Computed values

Crystal & Symmetry & System & Functional & Remark & Result \\
\hline
monoclinic Ba2CaP2 & P2_1/c & holes & r²SCAN+SOC & - & Seebeck coefficient at 300 K (doping 1e+18 per cm³) 676 μV/K; Seebeck coefficient at 300 K (doping 1e+19 per cm³) 478 μV/K; Seebeck coefficient at 300 K (doping 1e+20 per cm³) 281 μV/K; Seebeck coefficient at 300 K (doping 1e+21 per cm³) 97 μV/K \\
orthorhombic CaAg2GeSe4 & I222 & holes & HSE06+SOC & - & Seebeck coefficient at 300 K (doping 1e+18 per cm³) 371 μV/K; Seebeck coefficient at 300 K (doping 1e+19 per cm³) 183 μV/K; Seebeck coefficient at 300 K (doping 1e+20 per cm³) 55 μV/K \\
tetragonal Ag2GaAlSe4 & I-4 & holes & r²SCAN+SOC & - & Seebeck coefficient at 300 K (doping 1e+18 per cm³) 490 μV/K; Seebeck coefficient at 300 K (doping 1e+19 per cm³) 301 μV/K; Seebeck coefficient at 300 K (doping 1e+20 per cm³) 161 μV/K; Seebeck coefficient at 300 K (doping 1e+21 per cm³) 86 μV/K \\
Ag2InGaSe4 & I-4 & holes & HSE06+SOC & - & Seebeck coefficient at 300 K (doping 1e+18 per cm³) 448 μV/K; Seebeck coefficient at 300 K (doping 1e+19 per cm³) 262 μV/K; Seebeck coefficient at 300 K (doping 1e+20 per cm³) 125 μV/K; Seebeck coefficient at 300 K (doping 1e+21 per cm³) 50 μV/K \\
triclinic Na2Mg(SO3)2·2H2O & P-1 & holes & HSE06+SOC & The holes are so heavy that they may hop rather than move in bands, which the calculation assumes & Seebeck coefficient at 300 K (doping 1e+18 per cm³) 798 μV/K; Seebeck coefficient at 300 K (doping 1e+19 per cm³) 600 μV/K; Seebeck coefficient at 300 K (doping 1e+20 per cm³) 401 μV/K; Seebeck coefficient at 300 K (doping 1e+21 per cm³) 197 μV/K \\
NaNbN2 & R-3m & electrons & r²SCAN+SOC & The undoped crystal's own electrons and holes change the coefficient by 10 μV/K or more up to 10¹⁸ per cm³ at 900 K, and the second set's often at heavier doping and lower temperature too. Those values hang on the gap, and on giving electrons and holes the same relaxation time. r2SCAN usually makes a gap too narrow. HSE06 gives these bands a gap of 1.88 eV & Seebeck coefficient at 300 K (doping 1e+18 per cm³) -554 μV/K; Seebeck coefficient at 300 K (doping 1e+19 per cm³) -357 μV/K; Seebeck coefficient at 300 K (doping 1e+20 per cm³) -172 μV/K; Seebeck coefficient at 300 K (doping 1e+21 per cm³) -57 μV/K \\
tetragonal Cd2GeSiP4 & I-4 & holes & r²SCAN+SOC & - & Seebeck coefficient at 300 K (doping 1e+18 per cm³) 429 μV/K; Seebeck coefficient at 300 K (doping 1e+19 per cm³) 254 μV/K; Seebeck coefficient at 300 K (doping 1e+20 per cm³) 144 μV/K; Seebeck coefficient at 300 K (doping 1e+21 per cm³) 68 μV/K \\
orthorhombic BaCaGa4O8 & Imm2 & CB electrons & r²SCAN+SOC & - & Seebeck coefficient at 300 K (doping 1e+18 per cm³) -366 μV/K; Seebeck coefficient at 300 K (doping 1e+19 per cm³) -180 μV/K; Seebeck coefficient at 300 K (doping 1e+20 per cm³) -53 μV/K \\
Li3PrBi2 & P-3m1 & holes & r²SCAN+SOC & The undoped crystal's own electrons and holes change the coefficient by 10 μV/K or more up to 10²⁰ per cm³ at 300 K, up to 10²⁰ at 600 K and up to 10²⁰ at 900 K, and the second set's often at heavier doping and lower temperature too. Those values, of which some even have their sign reversed, hang on the overlap, and on giving electrons and holes the same relaxation time. r2SCAN can close a real gap. In the DFT code and without spin-orbit coupling, HSE06 gives these bands no gap & Seebeck coefficient at 300 K (doping 1e+18 per cm³) -13 μV/K; Seebeck coefficient at 300 K (doping 1e+19 per cm³) -12 μV/K; Seebeck coefficient at 300 K (doping 1e+20 per cm³) -8 μV/K; Seebeck coefficient at 300 K (doping 1e+21 per cm³) 17 μV/K \\
hexagonal Ba3Sr3Sb2N2 & P6_3/mmc & CB electrons & r²SCAN+SOC & The undoped crystal's own electrons and holes change the coefficient by 10 μV/K or more up to 10¹⁸ per cm³ at 900 K, and the second set's often at heavier doping and lower temperature too. Those values hang on the gap, and on giving electrons and holes the same relaxation time. r2SCAN usually makes a gap too narrow. HSE06 gives these bands a gap of 1.25 eV & Seebeck coefficient at 300 K (doping 1e+18 per cm³) -464 μV/K; Seebeck coefficient at 300 K (doping 1e+19 per cm³) -271 μV/K; Seebeck coefficient at 300 K (doping 1e+20 per cm³) -117 μV/K; Seebeck coefficient at 300 K (doping 1e+21 per cm³) -36 μV/K \\
tetragonal MgZn3S4 & I-42m & holes & r²SCAN+SOC & - & Seebeck coefficient at 300 K (doping 1e+18 per cm³) 606 μV/K; Seebeck coefficient at 300 K (doping 1e+19 per cm³) 409 μV/K; Seebeck coefficient at 300 K (doping 1e+20 per cm³) 224 μV/K; Seebeck coefficient at 300 K (doping 1e+21 per cm³) 79 μV/K \\
orthorhombic Ba2OBr2 & Ibam & holes & r²SCAN+SOC & - & Seebeck coefficient at 300 K (doping 1e+18 per cm³) 694 μV/K; Seebeck coefficient at 300 K (doping 1e+19 per cm³) 496 μV/K; Seebeck coefficient at 300 K (doping 1e+20 per cm³) 298 μV/K; Seebeck coefficient at 300 K (doping 1e+21 per cm³) 117 μV/K \\
Ca4Sb2Te & I-42d & electrons & r²SCAN+SOC & The undoped crystal's own electrons and holes change the coefficient by 10 μV/K or more up to 10¹⁸ per cm³ at 900 K, and the second set's often at heavier doping and lower temperature too. Those values hang on the gap, and on giving electrons and holes the same relaxation time. r2SCAN usually makes a gap too narrow. HSE06 gives these bands a gap of 1.66 eV & Seebeck coefficient at 300 K (doping 1e+18 per cm³) -683 μV/K; Seebeck coefficient at 300 K (doping 1e+19 per cm³) -485 μV/K; Seebeck coefficient at 300 K (doping 1e+20 per cm³) -289 μV/K; Seebeck coefficient at 300 K (doping 1e+21 per cm³) -114 μV/K \\
CuGa3As2Te2 & P-4m2 & holes & r²SCAN+SOC & The undoped crystal's own electrons and holes change the coefficient by 10 μV/K or more up to 10¹⁹ per cm³ at 600 K and up to 10¹⁹ at 900 K, and the second set's often at heavier doping and lower temperature too. Those values, of which some even have their sign reversed, hang on the gap, and on giving electrons and holes the same relaxation time. r2SCAN usually makes a gap too narrow. HSE06 gives these bands a gap of 0.80 eV & Seebeck coefficient at 300 K (doping 1e+18 per cm³) 359 μV/K; Seebeck coefficient at 300 K (doping 1e+19 per cm³) 206 μV/K; Seebeck coefficient at 300 K (doping 1e+20 per cm³) 111 μV/K; Seebeck coefficient at 300 K (doping 1e+21 per cm³) 57 μV/K \\
orthorhombic SrO3 & Aea2 & holes & HSE06+SOC & - & Seebeck coefficient at 300 K (doping 1e+18 per cm³) 588 μV/K; Seebeck coefficient at 300 K (doping 1e+19 per cm³) 391 μV/K; Seebeck coefficient at 300 K (doping 1e+20 per cm³) 202 μV/K; Seebeck coefficient at 300 K (doping 1e+21 per cm³) 65 μV/K \\
hexagonal BaZn(BO3)F & P-6 & holes & HSE06+SOC & - & Seebeck coefficient at 300 K (doping 1e+18 per cm³) 672 μV/K; Seebeck coefficient at 300 K (doping 1e+19 per cm³) 474 μV/K; Seebeck coefficient at 300 K (doping 1e+20 per cm³) 283 μV/K; Seebeck coefficient at 300 K (doping 1e+21 per cm³) 129 μV/K \\